Simulation summary

the Σ43 (335)[1-10] symmetric tilt grain boundary in fcc Cu, pulled along its normal at 0 K with the lateral lattice held, 44-site bicrystal 2.5 Å across at its narrowest with boundaries 12 Å apart / RPBE (remark: not checked against measurements; the cell's two boundaries interact) / relative ideal tensile strength change compared with the pristine crystal tensioned along the same axis in its primitive cell: -23.8 %